Computed values

With ωB97X-D3(BJ), we obtain for gaseous LiCl⁻ (doublet, anion of: lithium chloride) a ZPE of 0.032 eV and a vibrational frequency (harmonic) of 513 cm^-1.
Calculations on GaN (P63mc) with Te on 6.25% of the N sites (2.7×10²¹ cm⁻³) (periodic array of neutral dopants, at the undoped r2SCAN lattice, no spin-orbit coupling) with HSE06 on r2SCAN geometries (remark: not checked against measurements; its carriers are neither clearly free nor bound; the conduction band edge is ill-defined) yield a change in energy on doping of the lowest level arising from the conduction band edge splitting of -0.955 eV, a spectral weight of the lowest sublevel of the split CBM of 50 %, an E(2nd-lowest split CBM level, doped) − E_CBM(undoped) of 0.933 eV and a spectral weight of the second-lowest level of the split conduction band edge of 36 %.
With optB88-vdW//rev-vdW-DF2, we obtain for the reaction Ti(CH3)2Cp2* + H* → Ti(CH3)Cp2* + CH4* on Al-terminated Al3Ti(110) (remark: this method puts whole depositions too far uphill) a reaction energy at infinite separation of the adsorbed species of -0.82 eV.
Calculations on a Se dopant on an O site in B-ditantalum pentoxide (Wyckoff position 8f, coordinated by 2 Ta at 1.92 Å on average) with r2SCAN with HSE06 band edges (remark: such peaks were too low in GaN) yield a peak photon energy emitted if hole capture by the 0 charge state is radiative of 1.65 eV.